{"formula": "clean surface of Al2O3 in the amorphous phase", "case": "Zr atom (in Cl3Zr; bonded to 3 Cl, and to 2 O of the surface) of reacted ZrCl4 (split into Cl3Zr (on Al and O) and Cl (on Al)), coverage = 0.90/nm2", "xc": "r²SCAN+rVV10", "remark": "one small patch, and a learned potential made the glass; other products may be lower", "minimum Zr–Cl bond length [Å]": 2.33, "maximum bond distance r_max(Zr–Cl) [Å]": 2.54, "shortest Zr–O bond length to the surface [Å]": 1.99, "distance from Zr to the farthest surface O atom bonded to it [Å]": 2.14, "height z (z = 0 at the top heavy atom of the adsorbate-free surface) [Å]": 1.4}